Q: What does r²SCAN give for TiPdIn (space group P63/mmc, #194)?
A: The ρ × λ (worst axis) is 29.8 ×10⁻¹⁶ Ω m².

Task: estimate the r²SCAN result for BaGa2Ge2 (space group Cmcm).
Answer: volume-specific absorption cross-section σ_abs/V of a small sphere in H₂O (400–700 nm) 9.0 μm²/μm³ and volume-specific absorption cross-section σ_abs/V of a small sphere in H₂O (700–1350 nm) 2.4 μm²/μm³

Task: estimate the r2SCAN+U result for Li4FeVTe2O12 (space group P1).
Answer: volume 10 Å³ per atom

Task: estimate the r²SCAN result for Sc3GaO6 (space group R-3, #148).
Answer: ΔE_hull 11 meV atom⁻¹, cohesive energy (E_coh) 6.60 eV per atom and ρ 4.39 g/cm³